First-principles data

Formula	System	Theory	Remark	Mean formation energy per adsorbate (9.9 per nm², against CH4(g) and H2(g)) [eV]
CHC adlayer on the Rh(111) surface	in-plane cell area 1.01 nm²	r2SCAN+rVV10//rev-vdW-DF2	the surface itself rearranges; the slab's lower magnetic state isn't used	3.71